Cs2F3GaI3Tl [#160]; PET-MAD-S 1.6 (machine-learned potential); ΔE_f -1.63 eV per atom
PtPdGeSi [Pmn21]; PBE; mean atomic volume 16.0 A^3/atom